{"compound": "Pd3Ni7", "space_group": "P-6m2", "method": "HISS", "N(E) within ~0.4 eV of EF [states/eV per atom]": 0.297, "electron spin polarization in an energy window around EF [%]": -33.44, "highest spin magnetic moment among all atomic sites [μ_B]": 1.280}
{"compound": "AgCuAu₂Sn₂", "space_group": "Cmme", "method": "HISS", "N(E) within ~0.4 eV of EF [states/eV per atom]": 0.261}
{"compound": "Hf₄GaSnN₂", "space_group": "P6̄m2", "system": "neutral hafnium on the gallium site (Hf_Ga), 32-atom cell", "method": "PBEsol", "N(E) within ~0.4 eV of EF [states/eV per atom]": 0.409}
{"compound": "MoRh₆Sn", "space_group": "P4/mmm", "system": "substitutional germanium on the tin site (Ge_Sn), 1 in 4", "method": "PBEsol", "N(E) within ~0.4 eV of EF [states/eV per atom]": 0.711}